Simulation summary

Ir4 V1 Zn3 (space group Pmmn) by r2SCAN meta-GGA => net magnetic moment μ 0.0 Bohr magnetons per atom
Rb2PdGeO4 (space group P42/n) by r2SCAN meta-GGA => net magnetic moment μ 0.0 Bohr magnetons per atom
Be2 Ga1 N4 P1 (space group Pc) by r2SCAN meta-GGA => net magnetic moment μ 0.0 Bohr magnetons per atom
Ca1 Ge1 O6 Sr1 Ti1 (space group I-4) by HSE06 hybrid DFT => net magnetic moment μ 0.0 Bohr magnetons per atom
F18 Ga3 K4 Li3 Tl2 (space group P-3m1) by r2SCAN meta-GGA => net magnetic moment μ 0.0 Bohr magnetons per atom
C1 Ca1 Fe3 (space group Pm-3m) by r2SCAN meta-GGA => net magnetic moment μ 0.0 Bohr magnetons per atom
Ag1 Ba2 O3 Te1 Y1 (space group P-421m) by SCAN => net magnetic moment μ 0.0 Bohr magnetons per atom
Ge1 Pb1 Sn1 Y1 (space group Cmcm) by r2SCAN meta-GGA => net magnetic moment μ 0.0 Bohr magnetons per atom